r2SCAN predicts that LuBr3 (P63/m) has a shear modulus (Hill average) of 8.26 GPa, a Young's modulus (Hill average) of 19.73 GPa, an elastic constant C11 of 10.06 GPa, an elastic constant C12 of 1.77 GPa and an elastic constant C13 of 6.74 GPa.
MACE-MPA-0 (machine-learned potential) predicts that AuSbO2 (R-3m) has a shear modulus (Hill average) of 15.17 GPa, a Young's modulus (Hill average) of 42.58 GPa, an elastic constant C11 of 80.33 GPa, an elastic constant C12 of 54.00 GPa, an elastic constant C13 of 65.86 GPa and an elastic constant C33 of 180.9 GPa.
PET-OMat-S (machine-learned potential) predicts that Ba3Y2MoO9 (P-3m1) has a shear modulus (Hill average) of 64.29 GPa, a Young's modulus (Hill average) of 162.5 GPa, an elastic constant C11 of 198.4 GPa, an elastic constant C12 of 71.53 GPa, an elastic constant C13 of 73.68 GPa and an elastic constant C33 of 197.7 GPa.
PET-MAD-S 1.6 (machine-learned potential) predicts that BaSrPCl (R3m) has a shear modulus (Hill average) of 18.11 GPa, a Young's modulus (Hill average) of 44.67 GPa, an elastic constant C11 of 58.11 GPa, an elastic constant C12 of 16.60 GPa, an elastic constant C13 of 16.13 GPa and an elastic constant C33 of 40.64 GPa.
PBEsol predicts that Mn5Si2Al (I4/mmm) has a shear modulus (Hill average) of 103.2 GPa, a Young's modulus (Hill average) of 264.9 GPa, an elastic constant C11 of 367.8 GPa, an elastic constant C12 of 39.71 GPa, an elastic constant C13 of 183.1 GPa and an elastic constant C33 of 303.9 GPa.
PBEsol predicts that TiGeSe (P4/nmm) has a shear modulus (Hill average) of 82.67 GPa, a Young's modulus (Hill average) of 201.2 GPa, an elastic constant C11 of 218.6 GPa, an elastic constant C12 of 79.80 GPa, an elastic constant C13 of 62.61 GPa and an elastic constant C33 of 219.4 GPa.
MACE-MPA-0 (machine-learned potential) predicts that ScYAsSb (R3m) has a shear modulus (Hill average) of 42.49 GPa, a Young's modulus (Hill average) of 105.9 GPa, an elastic constant C11 of 121.3 GPa, an elastic constant C12 of 36.57 GPa, an elastic constant C13 of 49.56 GPa and an elastic constant C33 of 113.0 GPa.
SevenNet-l3i5 (machine-learned potential) predicts that Zr5Se4 (I4/m) has a shear modulus (Hill average) of 31.97 GPa, a Young's modulus (Hill average) of 83.05 GPa, an elastic constant C11 of 92.67 GPa, an elastic constant C12 of 55.38 GPa, an elastic constant C13 of 47.51 GPa and an elastic constant C33 of 139.5 GPa.